Q: What does PBEsol on rescaled r2SCAN geometries give for the point defect He(i) in Cu in Fm-3m (p(He) = 1 bar, compound formation neglected) (remark: not checked against measurements)?
A: The log₁₀ solubility of He (He/host atomic ratio) at 100 °C is -62.6, the log₁₀ solubility of He (He/host atomic ratio) at 400 °C is -37.2 and the log₁₀ solubility of He (He/host atomic ratio) at 800 °C is -25.4.

Q: What does HSE06 on r2SCAN geometries give for an In atom (bonded to 4 O; to 5 O without the defect; 2.29 Å from the defect) at an O vacancy (charge +2; the missing O was bonded to 3 In; nearest metals In at 2.2 Å, In at 2.3 Å, In at 2.4 Å, Zn at 2.8 Å and Ga at 3.4 Å) in InGaZnO4 quenched into the amorphous state at 3 K ps⁻¹ (remark: such values missed their lab check, which had only other elements; a learned potential made the glass; includes a lasting rearrangement of the glass; the sign means little, as η is near 1)?
A: The indium-115 quadrupolar coupling C_Q is 203 MHz.

Task: estimate the PBE0-D3(BJ) result for the gas-phase reaction IrCp(CO)2 → Ir(CO)2 + Cp (remark: not checked against measurements; spin-orbit coupling is treated only roughly).
Answer: ΔHr(T = 298 K) 394.8 kJ/mol and ΔS_rxn (298 K, 1 bar) 187 J/(mol K)

Q: What does PBEsol at r2SCAN's lattice give for the point defect O(i) in beta-N4Si3 (q = +1, point group C1)?
A: The bond length r(O–N) in the defect centre is 1.331 Å.

Q: What does PBEsol on r2SCAN+rVV10 geometries give for Ti impurity replacing Hf at the 180° DW on (100) in the polar o-phase (Pca2_1) of HfO2 (no sign change of the tetragonal X2⁻ mode, polar layers in register, net charge 0, defect at fractional position (0, 0, 0) of the nonpolar parent, wall area 51 Å² per defect, wall migration by the shift-inside path (O stays in its cation tetrahedron)) (remark: not checked against measurements; the fixed cell favours places midway through a step; depends on the cell's width)?
A: The migration barrier for the domain-wall step through the defect, easier direction is 0.331 eV, the barrier to the wall stepping through the defect in the less favourable direction is 0.332 eV, the overall barrier to wall passage through the defect, lower-barrier direction is 0.441 eV and the ΔE_barrier for the DW to pass the defect, overall, harder direction is 0.442 eV.

Q: What does PBE0-D3(BJ)//ωB97X-D3(BJ) give for the gas-phase dissociative electron attachment e⁻ + 4-ClC6H4NH2 → C6H5ClN⁻ (SMILES [NH]c1ccc(Cl)cc1) + H (parent molecule: 4-chloroaniline) (remark: not checked against measurements)?
A: The 0 K thermochemical threshold energy is 2.01 eV.

Q: What does RPBE//rev-vdW-DF2 give for Al(acac)Cl adsorbed on Al/Co-terminated CoAl(110) (acac: acetylacetonate) (remark: the same calculation in rev-vdW-DF2 missed its lab check; the program warned about an electronic state)?
A: The formation energy with Al(s), CH4(g), H2O(g), HCl(g) and H2(g) as reference species is 3.35 eV.

Q: What does a collision-limit estimate on ωB97M-V//PBE0-D3(BJ) give for the gas-phase reaction BH3(py) → BH3 + pyridine (py: pyridine) (remark: not checked against measurements)?
A: The upper limit of log10 k∞ (k∞ in s⁻¹) at 200 °C is 2.3, the upper limit of log10 k∞ (k∞ in s⁻¹) at 300 °C is 5.0 and the upper limit of log10 k∞ (k∞ in s⁻¹) at 400 °C is 6.8.

Task: estimate the r2SCAN+rVV10 result for a Si atom (in C3H9Si; bonded to 3 C, and to O of the surface) of reacted SiHMe3 (split into C3H9Si (on O) and H (on Ru)) on (2×2)-O_hcp/Ru(0001) at θ_O = 0.25 (at a coverage of 0.99/nm²) (remark: other products may be lower).
Answer: r(Si-C) 1.86 Å, Si(adsorbate)-O(surface) bond distance 1.70 Å and vertical distance above the highest heavy atom of the adsorbate-free surface 1.9 Å

Task: estimate the r2SCAN+rVV10 result for a slab model of the orthorhombic Pca21 HfO2 (111) surface (free-standing, 5 cation layers) (polarized along c, with F⁻ and H⁺ adsorbed on the positive and negative surfaces respectively, each at a coverage of 1 per 45 Å²) (remark: not checked against measurements).
Answer: average cation Bader charge in cation layer 1 (counted from the positive polar surface) 2.65 e, average cation Bader charge in cation layer 2 (counted from the positive polar surface) 2.66 e, average cation Bader charge in cation layer 3 (counted from the positive polar surface) 2.66 e, average cation Bader charge in cation layer 4 (counted from the positive polar surface) 2.67 e and average cation Bader charge in cation layer 5 (counted from the positive polar surface) 2.64 e

Task: estimate the r2SCAN ΔSCF on r2SCAN+rVV10 geometries result for a surface Si atom (bonded to H, Si and 4 Ti; level with the adsorbate-free surface's top heavy atom) beside reacted trisilylamine (split into H8NSi3 (on Si and Ti) and H (on Si and Ti)) on bare C54-TiSi2(001) (coverage 0.64 per nm²) (remark: its lab check passed, but had no case like this; the thin slab distorts; the surface is metastable, as it has a lower form; other products may be lower).
Answer: binding energy of the Si 2p3/2 photoemission line (zero at the Fermi level, calibrated using one measured line) 99.49 eV, Si 2p3/2 CLS relative to the substrate component 0.51 eV, Si 2p3/2 CLS in the initial-state approximation, relative to the substrate peak 0.61 eV and Si 2p3/2 XPS shift due to final-state effects, measured from the substrate's own peak -0.10 eV

Task: estimate the scalar-relativistic MP2 result for an isolated pair of neutral Cl and Ba atoms (lowest electronic state found, spin-unrestricted) (remark: unlike r2SCAN's).
Answer: twice the total spin projection (2S_z) at 1.3 Å 1